{"compound": "cubic diamond (carbon)", "system": "point defect W_C, charge 0, spin 1, about Td symmetry, nucleus: C with 4 C at 1.50 to 1.56 Å, 2.59 Å from the atom with the most spin, mean of 12 alike", "method": "DD-PBE0 on HSE06 geometries", "isotropic ¹³C hyperfine coupling constant [MHz]": 24.9, "¹³C anisotropic hyperfine parameter b (A∥ = a + 2b) [MHz]": 1.64, "integrated spin magnetization in the atom's Voronoi volume [electrons]": 0.028}
{"compound": "4H-carborundum", "system": "Cl_C–Ti_Si pair, 4H polytype, charge +2, spin 1/2, on the quasi-cubic site of C and the quasi-cubic site of Si, about Cs symmetry, nucleus: C with 3 Si at 1.82 to 1.85 Å and 1 Ti at 2.03 Å, 2.03 Å from the atom with the most spin, mean of 2 alike", "method": "PBEsol on HSE06 geometries", "isotropic ¹³C hyperfine coupling constant [MHz]": -6.11, "¹³C anisotropic hyperfine parameter b (A∥ = a + 2b) [MHz]": 2.60, "integrated spin magnetization in the atom's Voronoi volume [electrons]": 0.030}